DFT results

DFT (r2SCAN) run on ordered In0.75Al0.25As0.5Sb0.5 [Pmm2] finished: lattice parameter a = 4.396 angstrom, b = 4.418 angstrom, lattice constant c = 12.44 angstrom